Calculated properties

PBEsol run on GeSi5N8 [Pm], Al substituting for Si (site 3 of 5), 1 in 10 finished: substitution energy E_sub = 1.4 eV
PBEsol run on A15 Mo3Os, point defect Au_Os, 1-in-8 replacement finished: substitution energy E_sub = 0.7 eV